Calculated properties

r2SCAN on r2SCAN+rVV10 geometries run on p(2×2)-O/Ir(111) (0.25 ML, fcc hollow), surface Ir atom (bonded to 9 Ir, and to O of the adsorbate; 1.2 Å below the adsorbate-free surface's top heavy atom) beside reacted H2O2 (split into 2 × OH (on Ir)), coverage 0.98 per nm² (remark: other products may be lower) finished: atoms-in-molecules (AIM) charge on Ir in the ground state = 0.23 e, final-state Bader charge of Ir, including the core-hole charge = 0.05 e